Calculated properties

crystal & space group & system & theory & n (film, λ = 228 nm) & film k at 228 nm \\
\hline
tetragonal NiRhSn$_{4}$ & #123 & gap: HSE06, wavelength: 228, period: 100, width: 30, height: 150 & r2SCAN, with independent particles & 1.35 & 2.86 \\